{"formula": "α-cristobalite SiO2(101) slab with 4.9 single Si–OH groups per square nanometer of surface", "case": "reaction Mg-O-H* + TiCl4 → Mg-O-TiCl3* + HCl (next cycle's ligand exchange; following O-H* + MgCp2 → O-Mg(C5H5)* + CpH and then O-Mg(C5H5)* + H2O → O-Mg(OH)* + CpH; the grafted Mg is bonded to two O and one OH of the surface), 1.63 nm² surface cell", "xc": "r2SCAN+rVV10", "remark": "the reference surface relaxed to a lower form; the starting fragment isn't quite the equation's", "highest occupied level of the slab relative to the vacuum level before the reaction [eV]": -7.02, "E_LUMO of the slab vs. vacuum (before the step) [eV]": -1.29, "change in the supercell dipole moment along the outward surface normal from the pre-reaction surface to the TS [e Å]": -0.75}